Calculated properties

compound	symmetry	case	theory	remark	result
reaction Ti(CH3)Cp2* → Ti(CH3)(Cp)* + (Cp)* on Si-terminated C49-TiSi2(021) (axes a < c < b)	-	-	harmonic transition-state theory on RPBE//rev-vdW-DF2	DFT didn't follow the whole path	decadic logarithm of the forward rate coefficient in s⁻¹ at 200 °C -3.9; decadic logarithm of the forward rate coefficient in s⁻¹ at 300 °C -1.1; decadic logarithm of the forward rate coefficient in s⁻¹ at 400 °C 0.9; log₁₀(k_−1/s⁻¹), reverse step, per site with θ = 1 for each reacting adsorbate, T = 300 °C -1.1
bare Si(100) p(2x2) slab with tilted dimers	-	one impact of a neutral 50 eV Ar atom, incident at 55° from the normal, on a line that passes 1.52 Å from Si 0.7 Å below the top and 1.34 Å from Si 1.4 Å below the top, slab at 0 K, depths below the host's highest atom, negative above it	r2SCAN molecular dynamics	one trajectory, not a mean	shortest projectile–atom distance in the 26 fs snapshot 2.38 Å; shortest projectile–atom distance in the 30.2 fs snapshot 1.95 Å; shortest projectile–atom distance in the 48.4 fs snapshot 1.61 Å; shortest projectile–atom distance in the 51.8 fs snapshot 1.42 Å; shortest projectile–atom distance in the 98.7 fs snapshot 2.74 Å; shortest projectile–atom distance in the 179.8 fs snapshot 3.20 Å
amorphous Ga-Zn-O with Ga:Zn = 1:1	-	Ga atom (bonded to 4 O; 3.30 Å from the defect) at an O vacancy (charge +2; the missing O was bonded to 2 Ga and 1 Zn; nearest metals Ga at 1.9 Å, Zn at 2.0 Å, Ga at 2.7 Å, Ga at 3.3 Å and Zn at 3.4 Å)	LAK on r2SCAN geometries	such values missed their lab check; a learned potential made the glass	⁷¹Ga quadrupole coupling constant (C_Q) 13.8 MHz
a single Cu adatom at an A step (with a square microfacet) of Mg(0001)	-	-	PBEsol	the same calculation in r2SCAN+rVV10 missed its lab check on barriers; the adatom is metastable, as it's lower once it enters or rearranges the surface	upper-terrace surface diffusion activation energy, hop mechanism 0.034 eV; step-edge diffusion barrier (hopping along the step's foot) 0.533 eV; step-edge crossing barrier for a downward hop, referenced to the adatom at the upper edge 0.292 eV; additional step-edge barrier for hopping down, taken as descent saddle energy minus terrace saddle energy 0.258 eV; activation energy for step descent via the exchange mechanism, starting at the upper edge 0.030 eV; ESB for descent by exchange (descent transition state relative to terrace transition state) -0.004 eV
clean W(110) + 4.7 O/nm²	-	recoil ejection of WO2 from the surface, kick along the outward normal to the group WO2 as a whole with ligands that it shared with its neighbours, which has 10 W-W and 4 O-W bonds to the surface and whose W lies 1.15 Å below the highest atom, 0.85 nm² cell at 0 K, one trajectory after a recoil of 14.04 eV, the departing fragment being the kicked atoms with any ligands that hung on them, less any that have broken away	r2SCAN molecular dynamics	-	fragment rise at 15.47 fs 0.53 Å; fragment rise at 34.3 fs 1.07 Å; fragment rise at 54.7 fs 1.57 Å; fragment rise at 75.7 fs 2.05 Å; fragment rise at 99.7 fs 2.53 Å; fragment rise at 137.82 fs 3.01 Å
reactant complex of the gas-phase oxidative addition RhCp + HBr → RhHCpBr	-	triplet	PBE0-D3(BJ)//ωB97X-D3(BJ)	not checked against measurements	enthalpy minus the summed enthalpies of the isolated reactants, all at 298 K -63.7 kJ mol⁻¹
aqueous cleavage, by acid hydrolysis with H3O⁺, of the Zr-O bond of Zr(OSiH3)2(OH)-OSiH3 in a cluster model of zirconium silicate	-	3 further explicit waters, etchant at 1 mol/L, hydrolysis	r2SCAN-D4/SMD//B3LYP-D4	this method missed its lab check; the metal has fewer neighbors than in many solids, so may react far more easily than its film; the metal may hold too few waters; ωB97M-V's barriers on metals are below measured ones; forms with a further bridge, which can be much lower, were left out	activation free energy at 25 °C (largest rise from the reactants or any earlier minimum) 50.0 kJ mol⁻¹; log10 of the Eyring rate constant per bond (s⁻¹) at 25 °C and 1 M etchant 4.0
a-InGaZnO (In:Ga:Zn = 3:1:1)	-	In atom (bonded to 5 O; 3.69 Å from the defect) at an O vacancy with one H 4.0 Å away (charge -1; as H on metal; the missing O was bonded to 2 In and 2 Zn; the metals nearest to the vacant site are Ga at 1.6 Å, In at 1.6 Å, Zn at 2.1 Å, Ga at 3.2 Å and Zn at 3.4 Å)	LAK on r2SCAN geometries	such values missed their lab check, which had only other elements; a learned potential made the glass; it may ionize in a larger cell; metals trap two of the electrons, and in HSE06 such forms are almost never as stable as charge +1	¹¹⁵In nuclear quadrupole coupling constant (C_Q) -229 MHz
c-BAs	-	scandium incorporated on the boron sublattice (Sc(B))	G0W0 from r2SCAN + r2SCAN relaxation energies	less sure for a partly filled d or f shell; a charge may not be stable; not converged with the cell's size; not checked against measurements	E(+1/0) - E_VBM 0.10 eV
ZnO	-	sulfur-sodium pair (S(O)–Na(Zn)), charge 0, spin 1/2, about C3v symmetry, nucleus: S with 3 Zn at 2.28 Å and 1 Na at 2.60 Å, part of the defect and with the most spin	DD-PBE0 on HSE06 geometries	this charge is never the stable one	³³S NQCC -34.2 MHz; N↑ − N↓ in the atom's Voronoi cell 0.636 electrons
monoclinic HfO2	P21/c	zirconium-tantalum pair (Zr(Hf)–Ta(Hf)), charge -1, spin 1, about C1 symmetry, nucleus: Ta with 7 O at 2.10 to 2.26 Å, part of the defect and with the most spin	PBEsol on HSE06 geometries	transition-metal guests' couplings missed their lab check; much of the isotropic part may be the PAW potential's error; the PAW potential made test molecules' isotropic parts too large; the orbital term is left out, and may be large; the isotropic part lacks core polarization	A_iso(¹⁸¹Ta) -232 MHz
gas-phase dissociative ionization e⁻ + AsH(OiPr)2 → AsH(OiPr)⁺ + OiPr + 2 e⁻	-	-	PBE0-D3(BJ)//ωB97X-D3(BJ)	not checked against measurements	thermodynamic energy threshold E_thr at 0 K 10.72 eV
Si vacancy (V_Si) near the SiO2/4H-SiC(1-100) interface	-	0.2 Å into the 4H-SiC from interface 2, at a site bonded to 3 C + 1 O	HISS	one site in one model; the defect moves or rebonds away from this site; the same calculation in HSE06 missed its lab check	thermodynamic charge-state transition energy (+2/+1) measured from the valence band top of 4H-SiC 1.34 eV; thermodynamic charge-state transition energy (+1/0) measured from the valence band top of 4H-SiC 2.19 eV; thermodynamic charge-state transition energy (0/-2) measured from the valence band top of 4H-SiC 2.40 eV
peroxyacetic acid/HF oxidation of the Ge-Ge bond in GeH(GeH3)(OH)-GeH3, a cluster model of germanium, in water	-	3 further explicit waters, etchant at 1 mol/L, its parts already together, multistep oxidation	ωB97M-V/SMD//B3LYP-D4	this method missed its lab check	ΔG of the reactant complex vs. separated reactants (25 °C) 17.2 kJ mol⁻¹; G_rel of the intermediate (adduct, 25 °C, separated reactants as reference) 23.6 kJ mol⁻¹; Gibbs free energy change from the separated reactants to the product complex at 25 °C -373.9 kJ mol⁻¹
MoO2Br2 adsorbed on the silicon-terminated (112) face of tetragonal MoSi2 already covered with 7.3 hydrogen atoms per square nanometer	-	1.24 nm² cell	RPBE//rev-vdW-DF2	the same calculation in rev-vdW-DF2 missed its lab check on clean surfaces; the surface itself rearranges; the layer rearranges into a higher form than its reference, and a lower one may exist	adsorption energy, with more negative values meaning stronger binding -0.87 eV
amorphous Sc2O3	-	one He atom, at one cell's bottleneck, in a ring of 3 Sc and 3 O atoms, centred 1.82 Å from the nearest atom of the undisturbed glass, closest contact He to Sc 1.92 Å	r2SCAN on r2SCAN+rVV10 geometries	not checked against measurements; a learned potential made the glass	permeation energy barrier ΔE_perm (top of the easiest pathway through the glass, with the free gas as zero) 1.74 eV; migration energy Em (deepest site to the peak of the lowest-barrier path across the glass) 1.44 eV